First-principles data

[r²SCAN] amorphous In-Ga-Zn oxide (In:Ga:Zn = 10:1:1), O atom (bonded to 2 In and 1 Ga; 3.00 Å from the defect) at interstitial H (charge -1; as a hydroxyl; nearest metals Ga at 2.4 Å, In at 2.8 Å, In at 3.0 Å, In at 3.1 Å and In at 3.1 Å) (remark: such values missed their lab check; a learned potential made the glass; metals trap two of the electrons, and in HSE06 such forms are almost never as stable as charge +1; includes a lasting rearrangement of the glass): quadrupole coupling C_Q of ¹⁷O = 3.65 MHz, field-gradient asymmetry η = 0.64
[r²SCAN] amorphous gallium zinc oxide with an atomic Ga:Zn ratio of 1:2, O atom (bonded to 1 Ga and 2 Zn at 1.84 to 1.96 Å), defect-free quenched configuration #2 (remark: such values missed their lab check; a learned potential made the glass): quadrupole coupling C_Q of ¹⁷O = 2.80 MHz, field-gradient asymmetry η = 0.74
[LAK on r²SCAN geometries] non-crystalline InGaZnO₄ formed by cooling at 3 kelvin per picosecond, O atom (bonded to 2 In, 1 Ga and 1 Zn at 1.93 to 2.24 Å), defect-free quenched configuration #5 (remark: such values missed their lab check; a learned potential made the glass; the sign means little, as η is near 1): quadrupole coupling C_Q of ¹⁷O = 1.88 MHz
[LAK on r²SCAN geometries] amorphous phase of In-Ga-Zn-O with 1:3:2 cation stoichiometry, O atom (bonded to 3 Ga and 1 Zn at 1.89 to 2.08 Å), defect-free quenched configuration #3 (remark: such values missed their lab check; a learned potential made the glass): quadrupole coupling C_Q of ¹⁷O = 1.59 MHz
[r²SCAN with semicore states] amorphous In-Ga-Zn oxide (In:Ga:Zn = 2:1:1), O atom (bonded to 2 In, 1 Ga and 1 Zn at 1.92 to 2.56 Å), defect-free, quenched sample 1 (remark: such values missed their lab check; a learned potential made the glass): quadrupole coupling C_Q of ¹⁷O = 3.68 MHz
[LAK on r²SCAN geometries] amorphous phase of In-Ga-Zn-O with 1:2:1 cation stoichiometry, O atom (bonded to 1 In and 2 Ga; 2.84 Å from the defect) at an O vacancy holding one H (charge -1; as H on metal; the missing O was bonded to 1 In, 2 Ga and 1 Zn; nearest metals Ga at 1.8 Å, In at 2.0 Å, In at 2.2 Å, Zn at 2.5 Å and In at 3.2 Å) (remark: such values missed their lab check; a learned potential made the glass; the structure isn't a minimum in HSE06; metals trap two of the electrons, and in HSE06 such forms are almost never as stable as charge +1): quadrupole coupling C_Q of ¹⁷O = 4.69 MHz
[r²SCAN] amorphous phase of In-Ga-Zn-O with 2:2:1 cation stoichiometry, O atom (bonded to 1 Ga and 2 Zn at 1.83 to 1.91 Å), defect-free quenched configuration #6 (remark: such values missed their lab check; a learned potential made the glass): quadrupole coupling C_Q of ¹⁷O = 5.04 MHz, field-gradient asymmetry η = 0.19
[r²SCAN with semicore states] amorphous indium gallium oxide with an atomic In:Ga ratio of 1:5, O atom (bonded to 1 In and 2 Ga at 1.87 to 2.11 Å), defect-free quenched configuration #2 (remark: such values missed their lab check; a learned potential made the glass): quadrupole coupling C_Q of ¹⁷O = 5.71 MHz
[LAK on r²SCAN geometries] In₂O₃ in the amorphous phase, O atom (bonded to 4 In; 3.05 Å from the defect) at an O vacancy holding two H (charge +2; as one H on metal and a hydroxyl; the missing O was bonded to 4 In; nearest metals In at 2.0 Å, In at 2.1 Å, In at 2.7 Å, In at 2.8 Å and In at 3.8 Å) (remark: such values missed their lab check; a learned potential made the glass; the sign means little, as η is near 1): quadrupole coupling C_Q of ¹⁷O = -2.08 MHz
[HSE06 on r²SCAN geometries] amorphous phase of In-Ga-Zn-O with 1:1:4 cation stoichiometry, O atom (bonded to 1 In, 1 Ga and 2 Zn; 2.87 Å from the defect) at interstitial H (charge -1; as H on metal; nearest metals Ga at 1.5 Å, Ga at 2.3 Å, Zn at 2.5 Å, Zn at 3.0 Å and Ga at 3.1 Å) (remark: such values missed their lab check; a learned potential made the glass; usually not the lowest form at this charge; the sign means little, as η is near 1): quadrupole coupling C_Q of ¹⁷O = -2.10 MHz
[LAK on r²SCAN geometries] amorphous phase of In-Ga-Zn-O with 5:1:3 cation stoichiometry, O atom (bonded to 3 In and 1 Ga; 3.47 Å from the defect) at interstitial H (charge +1; as a hydroxyl; nearest metals Zn at 2.3 Å, In at 2.6 Å, In at 2.7 Å, In at 2.8 Å and In at 2.9 Å) (remark: such values missed their lab check; a learned potential made the glass; the sign means little, as η is near 1): quadrupole coupling C_Q of ¹⁷O = -1.85 MHz
[LAK on r²SCAN geometries] amorphous phase of In-Ga-Zn-O with 5:1:6 cation stoichiometry, O atom (bonded to 3 In and 1 Zn; 2.58 Å from the defect) at an O vacancy holding two H (charge +2; as one H on metal and a hydroxyl; the missing O was bonded to 1 In, 1 Ga and 1 Zn; nearest metals Zn at 1.7 Å, Ga at 2.0 Å, In at 2.8 Å, Zn at 3.3 Å and Zn at 3.3 Å) (remark: such values missed their lab check; a learned potential made the glass; the sign means little, as η is near 1): quadrupole coupling C_Q of ¹⁷O = 1.09 MHz